r2SCAN+rVV10 run on ZrY2Rb2S6 in C2/m finished: n-type DOS effective mass = 1.1 m_0, N_C (300 K) = 3e+19 per cm³, spacing of the two lowest CBs = 0.31 eV, valence-band hole effective mass = 0.87 m_0, density-of-states mass m_d* for holes = 2.0 m_0, effective DOS N_v (T = 300 K) = 6.9e+19 per cm³
r2SCAN+rVV10 run on Fr2MnVS4 in C2/c finished: n-type DOS effective mass = 4.9 m_0, N_C (300 K) = 2.7e+20 per cm³, energy separation to the next conduction band of the same spin = 0.11 eV, valence-band hole effective mass = 3.7 m_0, density-of-states mass m_d* for holes = 7.8 m_0, effective DOS N_v (T = 300 K) = 5.5e+20 per cm³
r2SCAN+rVV10 run on C12H22N6O10 in P-1 finished: n-type DOS effective mass = 11 m_0, N_C (300 K) = 9.6e+20 per cm³, spacing of the two lowest CBs = 0.19 eV, valence-band hole effective mass = 28 m_0, density-of-states mass m_d* for holes = 18 m_0, effective DOS N_v (T = 300 K) = 2e+21 per cm³
r2SCAN+rVV10 run on CsTlSnCl4 in I4mm finished: n-type DOS effective mass = 1.6 m_0, N_C (300 K) = 4.9e+19 per cm³, spacing of the two lowest CBs = 0.00 eV, valence-band hole effective mass = 0.26 m_0, density-of-states mass m_d* for holes = 0.87 m_0, effective DOS N_v (T = 300 K) = 2e+19 per cm³